First-principles data

formula & symmetry & case & method & remark & result \\
\hline
tricarbonyl(1,3-cyclohexadiene)ruthenium adsorbed on bare β-Mo2N(001) & - & intact molecule, surface coverage 0.69 nm^-2 & r²SCAN+rVV10 & the surface is metastable, as it has a lower form; at best metastable, as a reacted form is lower in r2SCAN+rVV10 & surface distortion energy 1.74 eV; adsorbate contribution to the deformation energy 3.82 eV; interaction term of the adsorption energy, with adsorbate and surface in their deformed geometries -9.20 eV; nonlocal dispersion contribution to the adsorption energy -0.99 eV \\
dissociation of adsorbed HCOOH into adsorbed HCOO and H on F-precovered Ir(111) (11.6 F atoms per nm²) & - & supercell area of 1.03 nm² & harmonic transition-state theory on r²SCAN+rVV10//rev-vdW-DF2 & the same calculation in rev-vdW-DF2 missed its lab check on clean surfaces' barriers; the barrier may be too high, as the path starts above the reactants' lowest state; any barrier to entering the layer is left out & base-10 logarithm of the reaction probability per incident gas molecule at 300 °C, if not blocked by the layer 0.0 \\
gas-phase reaction FeCp2 + H2O → FeCp(OH) + CpH & - & - & CCSD(T)//PBE0-D3(BJ) & not checked against measurements; a large T1 diagnostic & ΔrH(298 K) 187.8 kJ/mol \\
amorphous InGaZnO4 & - & O atom (neighbours Ga at 1.81 Å (which has 4 O), Zn at 1.96 Å (4 O), In at 2.00 Å (4 O); 2.56 Å from the defect) at an O vacancy (charge +2; the missing O was bonded to 2 In and 1 Zn; nearest metals In at 2.0 Å, In at 2.1 Å, Zn at 2.8 Å, Zn at 3.5 Å and Ga at 3.6 Å) & r2SCAN & not checked against measurements; a learned potential made the glass; includes a lasting rearrangement of the glass; without the cell's charged background, about 0.2 eV higher per unit of positive charge; with the core hole its sign may differ & initial-state O 1s core-level binding energy shift relative to the O average in the defect-free film 0.13 eV; initial-state O 1s core-level shift (CLS) from the same atom's binding energy in the pristine structure 0.65 eV \\
the reaction dmap* + N2H4* → Hdmap* + NH2NH* on Cu(111) & - & Hdmap: 1-dimethylamino-2-propanol, dmap: 1-dimethylamino-2-propoxide & harmonic transition-state theory on optB88-vdW//rev-vdW-DF2 & the same calculation in rev-vdW-DF2 missed its lab check on barriers & log10 of the forward rate coefficient in s⁻¹ per surface site at 200 °C, for unit coverages of the reactants 6.6; log10 of the forward rate coefficient in s⁻¹ per surface site at 300 °C, for unit coverages of the reactants 7.6; log10 of the forward rate coefficient in s⁻¹ per surface site at 400 °C, for unit coverages of the reactants 8.3; log10 of the backward rate constant in site⁻¹ s⁻¹ at 300 °C and unit coverages 11.1 \\
bare Rh(111) & - & surface Rh atom (bonded to 9 Rh, and to Cl of the adsorbate; level with the adsorbate-free surface's top heavy atom; one of 6 alike) beside reacted InCl3 (split into ClIn (on Rh) and 2 × Cl (on Rh)), coverage 1.01 per nm² & PBEsol ΔSCF on r²SCAN+rVV10 geometries & its lab check passed, but had no case like this; other products may be lower & binding energy Eb of the rhodium 3d5/2 level with respect to the Fermi energy after calibration to one experimental line 306.90 eV; EB(Rh 3d5/2) − EB(substrate Rh 3d5/2) -0.31 eV \\
amorphous In-Ga-Zn oxide (In:Ga:Zn = 1:2:1) & - & In atom (bonded to 6 O; 3.59 Å from the defect) at interstitial H (charge -1; as H on metal; nearest metals Zn at 1.7 Å, Ga at 1.9 Å, Zn at 2.6 Å, Ga at 2.9 Å and In at 3.0 Å) & HSE06 on r²SCAN geometries & such values missed their lab check, which had only other elements; a learned potential made the glass; usually not the lowest form at this charge; includes a lasting rearrangement of the glass; the sign means little, as η is near 1 & C_Q (e²qQ/h) of ¹¹⁵In -117 MHz \\
O in place of one Si atom 5.1 Å below the Si-terminated C49-TiSi2(021) surface & - & axes a < c < b, O relaxes off the site & rev-vdW-DF2 & this method missed its lab check on pure metals; the real surface would probably be partly covered by its own adatoms & substitutional formation energy E_f (μ_O from gaseous H2O minus H2, μ_Si from bulk solid Si) 1.95 eV \\
platinum dialuminide & Fm-3m & native Al interstitial, in an interstitial hole (non-split), lowest formation energy among the sites found & r2SCAN & - & ΔV_rel, 96-site supercell 6.5 Å^3; Bader charge of the Al interstitial 1.71 e \\
gas-phase insertion pathway from ZrCl4 + SiH2 to Zr(SiH2Cl)Cl3 & - & - & ωB97X-D3(BJ) & the bond is only partly broken in the product & ΔS_rxn at 298 K and 1 bar -141.1 J/(mol K); zero-point energy correction to the reaction enthalpy 14.7 kJ/mol \\
hydroxylated (0001) surface of α-quartz SiO2 with 9.7 geminal Si-OH groups per nm² & - & etch step (*O)2SiF(OH) + HF(g) + NH3(g) → (*O)2SiF2 + H2O(g) + NH3(g) (HF replacing OH, with NH3 as the proton's relay), cell area 1.44 nm² & transition-state theory on HSE06-D3(BJ)//r²SCAN+rVV10 with a CCSD(T) cluster correction & r2SCAN+rVV10 missed its lab check on barriers; a higher saddle may lie on the way; a lower adsorbed state, with the proton already passed, may exist; a proton is already shared or passed in the adsorbed state; the products lie above the transition state; the saddle covers only a later part of the step; the saddle may be that of another motion & log₁₀ of the surface reaction rate constant k (s⁻¹) from the adsorbed state at 25 °C 5.7; log₁₀ of the surface reaction rate constant k (s⁻¹) from the adsorbed state at 250 °C 9.4; log₁₀ of the surface reaction rate constant k (s⁻¹) from the adsorbed state at 600 °C 11.4 \\
reaction Ru(CH2CHCH2)2(cod)* → Ru(CH2CHCH2)2* + cod* on Ru(0001) & - & cod: 1,5-cyclooctadiene & r²SCAN+rVV10//rev-vdW-DF2 & the same calculation in rev-vdW-DF2 missed its lab check; it probably has a faster way to split; only an estimate, as no saddle converged & activation barrier relative to the adsorbed reactant 1.52 eV; apparent activation energy relative to the gas-phase reactant -0.36 eV \\
the gas-phase dissociative ionization e⁻ + GaMeBr → GaMe⁺ + Br + 2 e⁻ & - & - & PBE0-D3(BJ)//ωB97X-D3(BJ) & not checked against measurements & minimum energy thermochemically required for the reaction at 0 K 10.21 eV \\
loss of one Br atom from adsorbed Al(CH3)2Br to the Mo(110) surface, leaving Al(CH3)2* and Br* & - & - & rev-vdW-DF2 & this method missed its lab check; an earlier saddle may be higher; a reactant or product has no intact minimum & apparent activation energy relative to the gas-phase reactant -2.43 eV \\
Pt + Au system (two neutral atoms in free space) & - & lowest-lying state found, taken as positive with the positive pole at Au & scalar-relativistic r²SCAN & - & dipole moment at R = 1.6 Å 0.24 D; dipole moment at R = 1.8 Å 0.47 D; dipole moment at R = 2 Å 0.46 D; dipole moment at R = 2.2 Å -0.12 D; dipole moment at R = 2.4 Å -0.22 D \\
diamond cubic silicon & Fd-3m & Ga–Al complex (Ga_{Si}–Al_{Si}), charge -1, spin 1/2, about C3v symmetry, nucleus: Si with 3 Si at 2.34 to 2.35 Å and 1 Al at 2.41 Å, 4.04 Å from the atom with the most spin, mean of 3 alike & DD-PBE0 on HSE06 geometries & - & atomic spin population (Voronoi partitioning) 0.026 electrons \\